Formula, Space group, Functional, Real part ε1 of the complex permittivity for 633 nm light, "Optical dielectric constant (imaginary part, 633 nm)"
RuY2B10, Pbam, DFT (r2SCAN), 8.9, 11